Simulation summary

1. Ni-Cu-Al compound NiCuAl4 in #164, neutral vacant Cu site (VCu), 24-atom supercell, elemental reference states: DFT (LDA) (remark: doubtful: it includes the strain energy of another functional's geometry) defect formation energy 1.1 eV
2. Ca-Pt-Ga compound Ca3Pt4Ga4 in #121: SG4 density of states within about 0.4 eV of the Fermi level 0.336 states/eV per atom